Calculated properties

surface reaction SiF2_ads → SiF_ads + F_ads on NiSi(010) terminated by both Ni and Si atoms (axis convention b < a < c) by harmonic transition-state theory on RPBE//rev-vdW-DF2 => log10(kf/s⁻¹) at 200 °C 9.2, log10(kf/s⁻¹) at 300 °C 9.7, log10(kf/s⁻¹) at 400 °C 10.1, log10(k_rev/s⁻¹) at 300 °C, per site at unit coverages 6.4, base-10 logarithm of the reactive sticking coefficient at 300 °C 0.0
dissociation of adsorbed IrCl(CO)3 into adsorbed Ir(CO)3 and an adsorbed Cl atom on Si-terminated IrSi(011) (axes b < a < c) by harmonic transition-state theory on RPBE//rev-vdW-DF2 (remark: it probably has a faster way to split) => log10(kf/s⁻¹) at 200 °C 5.6, log10(kf/s⁻¹) at 300 °C 6.6, log10(kf/s⁻¹) at 400 °C 7.3, log10(k_rev/s⁻¹) at 300 °C, per site at unit coverages 0.9, base-10 logarithm of the reactive sticking coefficient at 300 °C 0.0
CHCCH* → CHC* + CH* on Cu(111) by harmonic transition-state theory on rev-vdW-DF2 (remark: this method missed its lab check on barriers) => log10(kf/s⁻¹) at 200 °C -5.2, log10(kf/s⁻¹) at 300 °C -2.0, log10(kf/s⁻¹) at 400 °C 0.3, log10(k_rev/s⁻¹) at 300 °C, per site at unit coverages 6.9
*SiH3I → *SiH2I + *H on CoSi2(111) (Si-terminated) by harmonic transition-state theory on optB88-vdW//rev-vdW-DF2 (remark: the same calculation in rev-vdW-DF2 missed its lab check on barriers; the saddle is mainly another motion than the bond's breaking) => log10(kf/s⁻¹) at 200 °C 8.7, log10(kf/s⁻¹) at 300 °C 9.4, log10(kf/s⁻¹) at 400 °C 9.8, log10(k_rev/s⁻¹) at 300 °C, per site at unit coverages 1.9, base-10 logarithm of the reactive sticking coefficient at 300 °C -2.5
dissociation of adsorbed Ta(CH3)Cl2 into adsorbed TaCl2 and CH3 on the Al-terminated Al3Ta(110) surface by harmonic transition-state theory on rev-vdW-DF2 (remark: this method missed its lab check on barriers) => log10(kf/s⁻¹) at 200 °C 7.0, log10(kf/s⁻¹) at 300 °C 8.2, log10(kf/s⁻¹) at 400 °C 9.0, log10(k_rev/s⁻¹) at 300 °C, per site at unit coverages 7.9
the reaction cyclo[C(CH3)CH2CH2CHCH]* → MeCpH* + H* on Ir(111), MeCpH: 1-methylcyclopentadiene by harmonic transition-state theory on optB88-vdW//rev-vdW-DF2 (remark: the same calculation in rev-vdW-DF2 missed its lab check on barriers) => log10(kf/s⁻¹) at 200 °C 9.5, log10(kf/s⁻¹) at 300 °C 10.1, log10(kf/s⁻¹) at 400 °C 10.5, log10(k_rev/s⁻¹) at 300 °C, per site at unit coverages 5.3
dissociation of adsorbed SiF2N(CH3)2 into adsorbed N(CH3)2 and SiF2 on the Si-terminated NiSi2(111) surface by harmonic transition-state theory on RPBE//rev-vdW-DF2 => log10(kf/s⁻¹) at 200 °C 7.3, log10(kf/s⁻¹) at 300 °C 8.3, log10(kf/s⁻¹) at 400 °C 9.1, log10(k_rev/s⁻¹) at 300 °C, per site at unit coverages 7.3
cyclo[C(C(CH3)2)CHCHC(CH3)(O)CHCH]_ad → cyclo[C(C(CH2)(CH3))CHCHC(CH3)(O)CHCH]_ad + H_ad on the (10-11) surface of Ru by harmonic transition-state theory on RPBE//rev-vdW-DF2 => log10(kf/s⁻¹) at 200 °C 9.1, log10(kf/s⁻¹) at 300 °C 9.8, log10(kf/s⁻¹) at 400 °C 10.3, log10(k_rev/s⁻¹) at 300 °C, per site at unit coverages 5.5
reaction MoCp2* → Mo(Cp)* + (Cp)* on Si-terminated tetragonal MoSi2(112) by harmonic transition-state theory on rev-vdW-DF2 (remark: this method missed its lab check on barriers; the saddle is mainly another motion than the bond's breaking) => log10(kf/s⁻¹) at 200 °C 9.7, log10(kf/s⁻¹) at 300 °C 10.3, log10(kf/s⁻¹) at 400 °C 10.8
reaction Al(C2H5)(Cp)* → Al(C2H5)* + (Cp)* on Al-terminated γ-TiAl(110) by harmonic transition-state theory on r2SCAN+rVV10//rev-vdW-DF2 (remark: the same calculation in rev-vdW-DF2 missed its lab check on barriers; no saddle was found on the path; the slab's lower magnetic state isn't used) => log10(kf/s⁻¹) at 200 °C 11.7, log10(kf/s⁻¹) at 300 °C 12.1, log10(kf/s⁻¹) at 400 °C 12.4, log10(k_rev/s⁻¹) at 300 °C, per site at unit coverages 9.5
the reaction CH2C* → CH2* + C* on Al-terminated θ-CuAl2(001) by harmonic transition-state theory on r2SCAN+rVV10//rev-vdW-DF2 (remark: the same calculation in rev-vdW-DF2 missed its lab check on barriers) => log10(kf/s⁻¹) at 200 °C -6.7, log10(kf/s⁻¹) at 300 °C -3.3, log10(kf/s⁻¹) at 400 °C -0.8, log10(k_rev/s⁻¹) at 300 °C, per site at unit coverages -4.9
reaction TaCl5* + SiCl3* → TaCl4* + SiCl4* on the Si-terminated TaSi2(10-12) surface by harmonic transition-state theory on optB88-vdW//rev-vdW-DF2 (remark: the same calculation in rev-vdW-DF2 missed its lab check on barriers; the surface itself rearranges; the barrier may be far too high, as the path may not begin at the reactant's lowest pose; further bonds break past the saddle) => log10 of the forward rate coefficient in s⁻¹ per surface site at 200 °C, for unit coverages of the reactants -3.8, log10 of the forward rate coefficient in s⁻¹ per surface site at 300 °C, for unit coverages of the reactants -1.0, log10 of the forward rate coefficient in s⁻¹ per surface site at 400 °C, for unit coverages of the reactants 1.0, log10(k_rev/s⁻¹) at 300 °C, per site at unit coverages 3.3
surface reaction BH_ad → B_ad + H_ad on Mo(110) in the presence of 8.9 preadsorbed Cl per nm², simulation cell of 1.12 nm² in the surface plane by harmonic transition-state theory on rev-vdW-DF2 (remark: this method missed its lab check on clean surfaces' barriers; the barrier may be too high, as the path starts above the reactants' lowest state; the layer rearranges into a higher form than its reference, and a lower one may exist) => log10(kf/s⁻¹) at 200 °C 2.4, log10(kf/s⁻¹) at 300 °C 4.2, log10(kf/s⁻¹) at 400 °C 5.5
reaction Al(dmap)Cl2* → Al(dmap)Cl* + Cl* on Al/Ni-terminated NiAl(110), dmap: 1-dimethylamino-2-propoxide by harmonic transition-state theory on rev-vdW-DF2 (remark: this method missed its lab check on barriers; an adsorbate has partly split; the saddle has no imaginary mode on a rigid slab) => log10(kf/s⁻¹) at 200 °C 11.2, log10(kf/s⁻¹) at 300 °C 11.6, log10(kf/s⁻¹) at 400 °C 11.9
the reaction cyclo[C(CHCH)CCHCHCH]* + O* → cyclo[C(CHC)CCHCHCH]* + OH* on Rh(211) by harmonic transition-state theory on optB88-vdW//rev-vdW-DF2 (remark: the same calculation in rev-vdW-DF2 missed its lab check on barriers) => log10 of the forward rate coefficient in s⁻¹ per surface site at 200 °C, for unit coverages of the reactants 3.8, log10 of the forward rate coefficient in s⁻¹ per surface site at 300 °C, for unit coverages of the reactants 5.4, log10 of the forward rate coefficient in s⁻¹ per surface site at 400 °C, for unit coverages of the reactants 6.5, log10(k_rev/s⁻¹) at 300 °C, per site at unit coverages 4.0
reaction chd* → cyclo[CH2CHCHCHCHCH]* + H* on Mo/N-terminated β-Mo2N(001), chd: 1,3-cyclohexadiene by harmonic transition-state theory on optB88-vdW//rev-vdW-DF2 (remark: the same calculation in rev-vdW-DF2 missed its lab check on barriers) => log10(kf/s⁻¹) at 200 °C 7.8, log10(kf/s⁻¹) at 300 °C 8.8, log10(kf/s⁻¹) at 400 °C 9.5, log10(k_rev/s⁻¹) at 300 °C, per site at unit coverages 5.0, base-10 logarithm of the reactive sticking coefficient at 300 °C 0.0
step ZnBr(ad) + H(ad) → HBr(ad) + Zn(ad) on the W (110) facet by harmonic transition-state theory on r2SCAN+rVV10//rev-vdW-DF2 (remark: the same calculation in rev-vdW-DF2 missed its lab check on barriers; a lower path, on which other bonds change too, may exist; no saddle, and the path may rise further) => log10 of the forward rate coefficient in s⁻¹ per surface site at 200 °C, for unit coverages of the reactants -10.4, log10 of the forward rate coefficient in s⁻¹ per surface site at 300 °C, for unit coverages of the reactants -6.0, log10 of the forward rate coefficient in s⁻¹ per surface site at 400 °C, for unit coverages of the reactants -3.0, log10(k_rev/s⁻¹) at 300 °C, per site at unit coverages 12.3
reaction Ta(N(CH3)2)3(NH)* → Ta(N(CH3)2)3N* + H* on N-terminated ε-TaN(10-11) by harmonic transition-state theory on optB88-vdW//rev-vdW-DF2 (remark: the same calculation in rev-vdW-DF2 missed its lab check on barriers) => log10(kf/s⁻¹) at 200 °C -0.1, log10(kf/s⁻¹) at 300 °C 2.2, log10(kf/s⁻¹) at 400 °C 3.8, log10(k_rev/s⁻¹) at 300 °C, per site at unit coverages -6.6
COH(ads) → CO(ads) + H(ads) on Si-terminated RhSi(011) (MnP type, axes b < a < c) by harmonic transition-state theory on optB88-vdW//rev-vdW-DF2 (remark: the same calculation in rev-vdW-DF2 missed its lab check on barriers) => log10(kf/s⁻¹) at 200 °C 10.7, log10(kf/s⁻¹) at 300 °C 11.1, log10(kf/s⁻¹) at 400 °C 11.3, log10(k_rev/s⁻¹) at 300 °C, per site at unit coverages -3.1
reaction TiF4* + AlCl2* → AlCl2F* + TiF3* on the Al-terminated Al3Ti(110) surface by harmonic transition-state theory on optB88-vdW//rev-vdW-DF2 (remark: the same calculation in rev-vdW-DF2 missed its lab check on barriers) => log10 of the forward rate coefficient in s⁻¹ per surface site at 200 °C, for unit coverages of the reactants 6.7, log10 of the forward rate coefficient in s⁻¹ per surface site at 300 °C, for unit coverages of the reactants 7.7, log10 of the forward rate coefficient in s⁻¹ per surface site at 400 °C, for unit coverages of the reactants 8.5, log10(k_rev/s⁻¹) at 300 °C, per site at unit coverages 11.1
reaction ScCp2Cl* + Al* → ScCp2* + AlCl* on Al/Sc-terminated Al3Sc(111) by harmonic transition-state theory on rev-vdW-DF2 (remark: this method missed its lab check on barriers) => log10 of the forward rate coefficient in s⁻¹ per surface site at 200 °C, for unit coverages of the reactants 8.6, log10 of the forward rate coefficient in s⁻¹ per surface site at 300 °C, for unit coverages of the reactants 9.3, log10 of the forward rate coefficient in s⁻¹ per surface site at 400 °C, for unit coverages of the reactants 9.9, log10(k_rev/s⁻¹) at 300 °C, per site at unit coverages 9.6
reaction CoCp(CO)2* + O* → Co(cyclo[CCHCHCHCH])(CO)2* + OH* on Co(0001) by harmonic transition-state theory on RPBE//rev-vdW-DF2 => log10 of the forward rate coefficient in s⁻¹ per surface site at 200 °C, for unit coverages of the reactants -0.7, log10 of the forward rate coefficient in s⁻¹ per surface site at 300 °C, for unit coverages of the reactants 1.7, log10 of the forward rate coefficient in s⁻¹ per surface site at 400 °C, for unit coverages of the reactants 3.4, log10(k_rev/s⁻¹) at 300 °C, per site at unit coverages 6.8
Ti(HBr)(NH)Br(a) → Ti(NH)Br(a) + HBr(a), TiN(100), N/Ti termination by harmonic transition-state theory on optB88-vdW//rev-vdW-DF2 (remark: the same calculation in rev-vdW-DF2 missed its lab check on barriers; freeing the products takes more than this barrier; a reactant or product has no intact minimum) => log10(kf/s⁻¹) at 200 °C 10.9, log10(kf/s⁻¹) at 300 °C 11.2, log10(kf/s⁻¹) at 400 °C 11.4
reaction CH3N(C)CHCHN(CH2)CH2* → CH2N(CH2)CHCH* + CH3NC* on Ni-terminated δ-Ni2Si(100) (axes b < a < c) by harmonic transition-state theory on r2SCAN+rVV10//rev-vdW-DF2 (remark: the same calculation in rev-vdW-DF2 missed its lab check on barriers) => log10(kf/s⁻¹) at 200 °C -1.5, log10(kf/s⁻¹) at 300 °C 1.1, log10(kf/s⁻¹) at 400 °C 2.9, log10(k_rev/s⁻¹) at 300 °C, per site at unit coverages -3.4